Calculated properties

LAK on r²SCAN geometries gives an O atom (bonded to 2 In and 2 Zn; 3.84 Å from the defect) at an O vacancy holding two H (charge +2; as one H on metal and a hydroxyl; the missing O was bonded to 2 Ga and 1 Zn; nearest metals Ga at 1.9 Å, Ga at 1.9 Å, Zn at 2.6 Å, In at 3.6 Å and Ga at 3.8 Å) in a-InGaZnO4 at a low density of 5.24 g/cm³ (remark: such values missed their lab check; a learned potential made the glass) a ¹⁷O QCC (C_Q) of -1.33 MHz.
LAK on r²SCAN geometries gives an O atom (bonded to 2 Ga and 1 Zn at 1.85 to 1.87 Å) in amorphous gallium-zinc oxide (2:1 Ga:Zn) (defect-free, quenched sample 2) (remark: such values missed their lab check; a learned potential made the glass) a ¹⁷O QCC (C_Q) of 4.61 MHz.